Computed values

BaIn6Sn in P4/mmm | r²SCAN | theoretical VBM–CBM gap: 0.0 eV
CoBe2BaF8 in C2/m | HSE06 | theoretical VBM–CBM gap: 5.2 eV
lanthanum dioxymonocyanamide in P-3m1 | HSE06 | theoretical VBM–CBM gap: 5.1 eV
In8CoSc2 in P4/mmm | r²SCAN | theoretical VBM–CBM gap: 0.0 eV
AlMgRbF6 in Imma | HSE06 | theoretical VBM–CBM gap: 8.9 eV
Co2BaAsP in I4mm | r²SCAN | theoretical VBM–CBM gap: 0.0 eV
OsCrO4 in Cmmm | r2SCAN+U | theoretical VBM–CBM gap: 0.0 eV
ZrYLi2F8 in I-4 | HSE06 | theoretical VBM–CBM gap: 2.7 eV
NaSiP in Cmcm | r²SCAN | theoretical VBM–CBM gap: 0.0 eV
Nb2N3 in Pnma | HSE06 | theoretical VBM–CBM gap: 0.0 eV
ScSiTe3 in P-31m | GW (G0W0 from r2SCAN) | theoretical VBM–CBM gap: 1.6 eV
PbLi3KO4 in P-1 | GW (G0W0 from r2SCAN) | theoretical VBM–CBM gap: 3.8 eV